First-principles data

LDA run on CeRu2P2 (cerium ruthenium phosphide) (I4/mmm, #139), selenium on the phosphorus site, site fraction 1/10 (remark: doubtful: it includes the strain energy of another functional's geometry) finished: substitution energy = 1.70 eV
HSE06 run on Au3Cd5 intermetallic (C2/c, #15), tin on the cadmium site (6-fold site), site fraction 1/20 (remark: doubtful) finished: substitution energy = 0.75 eV
r²SCAN run on Hg3Zn3SeTe5 (Pm), Sb substituting for Hg (site 2 of 3), 1 in 6 (remark: doubtful) finished: substitution energy = 1.88 eV
PET-MAD-S 1.6 (machine-learned potential) run on CoZnSb (F-43m), P substituting for Sb, 1 in 8 finished: substitution energy = -0.48 eV
r2SCAN+rVV10 run on Al6C3N2 (R-3m, #166), iron on the aluminum site (next to 3 C), site fraction 1/24 (remark: doubtful) finished: substitution energy = 2.23 eV
r²SCAN run on Fe3CoP4 (iron cobalt phosphide) (Pm, #6), nickel on the cobalt site, site fraction 1/4 (remark: doubtful) finished: substitution energy = -0.17 eV
LDA run on Ga7AlP7As (Cm, #8), antimony on the phosphorus site (site 1 of 7), site fraction 1/14 (remark: doubtful: it includes the strain energy of another functional's geometry) finished: substitution energy = 0.99 eV
PBEsol run on CuAlTe2 (I-42d), Pt substituting for Al, 1 in 10 (remark: doubtful) finished: substitution energy = 1.55 eV